{"compound": "SrMg2Hg2 intermetallic", "space_group": "I4/mmm, tetragonal", "system": "+2.4% (100) biaxial strain, out-of-plane dimension fixed", "method": "HSE06", "D(E) averaged from about 0.2 eV below to about 0.2 eV above E_F [states/eV per atom]": 0.504, "E_strain [meV/atom]": 8.593, "⟨σ_∥⟩ (tension positive) [GPa]": 1.988}
{"compound": "zirconium palladium germanide ZrPdGe", "space_group": "P6_3mc, hexagonal", "method": "r²SCAN", "D(E) averaged from about 0.2 eV below to about 0.2 eV above E_F [states/eV per atom]": 0.267, "Hill shear modulus [GPa]": 64.23, "E_Hill [GPa]": 167.6, "energy difference ΔE with respect to the Pnma phase [meV/atom]": 82.10, "Poisson's ratio (Voigt–Reuss–Hill average)": 0.304, "longitudinal wave velocity of the polycrystalline aggregate [km s⁻¹]": 5.207}
{"compound": "Pd2AuCuSn4 intermetallic", "space_group": "P-3m1, trigonal", "method": "r2SCAN+rVV10", "D(E) averaged from about 0.2 eV below to about 0.2 eV above E_F [states/eV per atom]": 0.324}
{"compound": "UAgSb2", "space_group": "P4/nmm", "method": "r²SCAN", "D(E) averaged from about 0.2 eV below to about 0.2 eV above E_F [states/eV per atom]": 0.602, "spin polarisation in the vicinity of the Fermi level [%]": 76.77, "largest single-site spin moment (m_max) [μ_B]": 2.595}
{"compound": "Ti3SbO2", "space_group": "P-3m1", "system": "at 12 GPa", "method": "PBEsol", "D(E) averaged from about 0.2 eV below to about 0.2 eV above E_F [states/eV per atom]": 0.773}
{"compound": "BiTeSe3", "space_group": "P2_1/m, monoclinic", "method": "r²SCAN", "D(E) averaged from about 0.2 eV below to about 0.2 eV above E_F [states/eV per atom]": 0.341}
{"compound": "V2Pt3Zn intermetallic", "space_group": "P4/mmm, tetragonal", "method": "rMS-RPBEl", "D(E) averaged from about 0.2 eV below to about 0.2 eV above E_F [states/eV per atom]": 0.562}
{"compound": "FePtNi3 intermetallic", "space_group": "Cmcm, orthorhombic", "method": "r²SCAN", "D(E) averaged from about 0.2 eV below to about 0.2 eV above E_F [states/eV per atom]": 0.667, "spin polarisation in the vicinity of the Fermi level [%]": -64.01, "largest single-site spin moment (m_max) [μ_B]": 3.156}